First-principles data

A Zn atom (bonded to 4 O; 3.85 Å from the defect) at interstitial H (charge +1; as a hydroxyl; nearest metals Zn at 2.4 Å, Zn at 2.4 Å, Zn at 2.5 Å, In at 2.7 Å and Zn at 2.7 Å) in amorphous In-Zn oxide (In:Zn = 1:5) was studied in r²SCAN (remark: not checked against measurements; a learned potential made the glass; without the cell's charged background, about 0.2 eV higher per unit of positive charge; with the core hole its sign may differ), where its initial-state ΔBE(Zn 1s) vs. the Zn mean in the defect-free film equals -0.03 eV and its Zn 1s BE shift (initial state only, same atom, defective minus pristine) equals 0.15 eV.
Within r²SCAN, a Zn atom (bonded to 4 O; 3.53 Å from the defect) at an O vacancy holding one H (charge +1; as H on metal; the missing O was bonded to 1 Ga and 2 Zn; nearest metals Ga at 1.8 Å, Zn at 1.9 Å, Zn at 2.4 Å, Zn at 3.3 Å and Zn at 3.6 Å) in amorphous Ga-Zn-O with Ga:Zn = 1:5 (remark: not checked against measurements; a learned potential made the glass; without the cell's charged background, about 0.2 eV higher per unit of positive charge; with the core hole its sign may differ) is found to have an initial-state ΔBE(Zn 1s) vs. the Zn mean in the defect-free film of 0.40 eV and a Zn 1s BE shift (initial state only, same atom, defective minus pristine) of 0.04 eV.